Simulation summary

At the SevenNet-0 (machine-learned potential) level, YSc2AlN4 (Pmmm) shows a formation energy from the elements of -1.62 eV per atom.